Computed values

r²SCAN predicts that tetragonal ordered Hg<sub>0.5</sub>Zn<sub>0.5</sub>SnP<sub>2</sub> (space group I-4) has a m<sub>e</sub>* of 0.05 m₀.
MS-PBEl gives tetragonal barium aluminum tantalate (space group P4/mmm) (remark: doubtful) a m<sub>e</sub>* of 0.43 m₀.
r²SCAN-L gives tetragonal AsBrCl<sub>5</sub>Cs<sub>2</sub>Na (space group I4mm) a m<sub>e</sub>* of 0.59 m₀.
LDA+U gives rhombohedral ordered Mg<sub>0.4</sub>Zn<sub>0.6</sub>S<sub>0.2</sub>Se<sub>0.8</sub> (space group R3m) a m<sub>e</sub>* of 0.14 m₀.
MGGAC gives Cs3NaMoWO8 (space group P3m1) (remark: doubtful) a m<sub>e</sub>* of 7.01 m₀.
r²SCAN predicts that rhombohedral AsLi<sub>2</sub>Na (space group R3m) has a m<sub>e</sub>* of 0.18 m₀.
PBEsol gives monoclinic I<sub>4</sub>PbRb<sub>2</sub> (space group C2/m) a m<sub>e</sub>* of 0.47 m₀.
SG4 predicts that orthorhombic LaLuSe<sub>3</sub> (space group Pnma) (remark: doubtful) has a m<sub>e</sub>* of 0.89 m₀.
N12 gives monoclinic AgO<sub>4</sub>TaTl<sub>2</sub> (space group Cm) a m<sub>e</sub>* of 0.70 m₀.
rSCAN gives cubic ordered Ge<sub>2.5</sub>Si<sub>0.5</sub>N<sub>4</sub> (space group F-43m) a m<sub>e</sub>* of 0.36 m₀.
PBEsol predicts that CsRbSr2P2 (space group P4mm) has a m<sub>e</sub>* of 0.26 m₀.
r²SCAN+SOC predicts that monoclinic AgPdPtS<sub>3</sub> (space group C2/m) (remark: doubtful) has a m<sub>e</sub>* of 0.29 m₀.